First-principles data

BaSrTa4O12 in P2/m by HSE06 → avg. distance from Ba to its 10 NNs 2.844 Å, avg. distance from Sr to its 10 NNs 2.806 Å